AlTe in No. 160 / r2SCAN+rVV10 / crystallographic density Dx 4.10 g/cm³ / energy above the convex hull of competing phases 2 meV per atom / atomisation energy per atom 3.56 eV atom⁻¹
NaAlGe2Si in No. 156 / r2SCAN+rVV10 / crystallographic density Dx 3.50 g/cm³ / atomisation energy per atom 3.57 eV atom⁻¹ / DOS(EF) 0.22 per eV per atom
Cs2SrGeO4 in P21/m / DFT (r2SCAN) / crystallographic density Dx 4.86 g/cm³ / energy above the convex hull of competing phases -20 meV per atom / atomisation energy per atom 4.51 eV atom⁻¹
YSc3B8 in No. 191 / DFT (r2SCAN) / crystallographic density Dx 4.07 g/cm³ / energy above the convex hull of competing phases 11 meV per atom / atomisation energy per atom 6.29 eV atom⁻¹ / DOS(EF) 0.28 per eV per atom
Cs2NiO4 in Pnma / r2SCAN+U / crystallographic density Dx 4.45 g/cm³ / energy above the convex hull of competing phases 288 meV per atom
Sr3Mg6Si5 in No. 176 / DFT (r2SCAN) / crystallographic density Dx 2.78 g/cm³ / energy above the convex hull of competing phases 75 meV per atom / atomisation energy per atom 3.10 eV atom⁻¹
Lu2MoO6 in No. 13 / r2SCAN+U / crystallographic density Dx 8.43 g/cm³ / energy above the convex hull of competing phases -33 meV per atom
NOF3 in No. 205 / DFT (r2SCAN) / crystallographic density Dx 2.08 g/cm³ / energy above the convex hull of competing phases -134 meV per atom / atomisation energy per atom 2.58 eV atom⁻¹
ThTiO4 in No. 141 / r2SCAN+U / crystallographic density Dx 6.37 g/cm³ / energy above the convex hull of competing phases 45 meV per atom
ZnSc4Ge3O4 in No. 115 / DFT-PBEsol / crystallographic density Dx 4.76 g/cm³ / energy above the convex hull of competing phases 111 meV per atom / DOS(EF) 0.24 per eV per atom
2H-TaSe2 in No. 194 / optB86b-vdW / crystallographic density Dx 8.43 g/cm³ / energy above the convex hull of competing phases 5 meV per atom / DOS(EF) 0.93 per eV per atom [experiment: density 8.669 g/cm³ (2H)]
K2LiAsO4 in No. 4 / DFT (r2SCAN) / crystallographic density Dx 3.01 g/cm³ / atomisation energy per atom 4.14 eV atom⁻¹
Zr3N4 in No. 62 / DFT (r2SCAN) / crystallographic density Dx 6.30 g/cm³ / energy above the convex hull of competing phases -28 meV per atom / atomisation energy per atom 6.98 eV atom⁻¹ [experiment: Zr3N4 (phase not stated): density 5.9 g/cm³]
BaPbTi2O6 in No. 107 / DFT (r2SCAN) / crystallographic density Dx 6.84 g/cm³ / energy above the convex hull of competing phases 5 meV per atom / atomisation energy per atom 6.10 eV atom⁻¹
B8 BeSe / DFT (r2SCAN) / crystallographic density Dx 4.92 g/cm³ / energy above the convex hull of competing phases 565 meV per atom / atomisation energy per atom 3.54 eV atom⁻¹ [experiment: BeSe (F-43m): cohesive energy 725 kJ/mol, or 3.76 eV per atom (heats of formation); BeSe (sphalerite, F-43m): density 4.315 g/cm³]
TiTaTc2 in No. 225 / DFT (r2SCAN) / crystallographic density Dx 11.47 g/cm³ / energy above the convex hull of competing phases -15 meV per atom / atomisation energy per atom 6.88 eV atom⁻¹ / DOS(EF) 0.74 per eV per atom
InO(NO3) in No. 13 / r2SCAN+rVV10 / crystallographic density Dx 4.28 g/cm³ / energy above the convex hull of competing phases 31 meV per atom / atomisation energy per atom 4.05 eV atom⁻¹
YSc2ON2 in No. 156 / DFT (r2SCAN) / crystallographic density Dx 5.03 g/cm³ / energy above the convex hull of competing phases 59 meV per atom / atomisation energy per atom 6.59 eV atom⁻¹ / DOS(EF) 0.17 per eV per atom
PbIn4Te3 in No. 140 / r2SCAN+rVV10 / crystallographic density Dx 7.13 g/cm³ / energy above the convex hull of competing phases 71 meV per atom / atomisation energy per atom 2.92 eV atom⁻¹ / DOS(EF) 0.059 per eV per atom
Hf3B2N2 in No. 166 / DFT (r2SCAN) / crystallographic density Dx 12.74 g/cm³ / energy above the convex hull of competing phases 28 meV per atom / atomisation energy per atom 7.39 eV atom⁻¹ / DOS(EF) 0.20 per eV per atom
BaGa2SiS6 in No. 1 / DFT (r2SCAN) / crystallographic density Dx 3.55 g/cm³ / energy above the convex hull of competing phases -13 meV per atom / atomisation energy per atom 4.22 eV atom⁻¹ [experiment: BaGa2SiS6 (trigonal, R3): density 3.622 g/cm³ (calculated from lattice parameters, X-ray)]
rock-salt ZrN in No. 225 / r2SCAN+rVV10 / crystallographic density Dx 7.29 g/cm³ / energy above the convex hull of competing phases 16 meV per atom / atomisation energy per atom 7.41 eV atom⁻¹ / DOS(EF) 0.32 per eV per atom [experiment: density 7.32 g/cm³ (cubic, 293 K), cohesive energy 7.25 eV per atom (NaCl type)]
triclinic WO3 / DFT (r2SCAN) / crystallographic density Dx 7.19 g/cm³ / energy above the convex hull of competing phases -49 meV per atom / atomisation energy per atom 6.44 eV atom⁻¹ [experiment: density 7.16 g/cm³ (triclinic), cohesive energy 6.3084 eV per atom (triclinic, 0 K)]
Lu2Cu2O5 in No. 33 / DFT (r2SCAN) / crystallographic density Dx 8.24 g/cm³ / energy above the convex hull of competing phases 33 meV per atom / atomisation energy per atom 5.86 eV atom⁻¹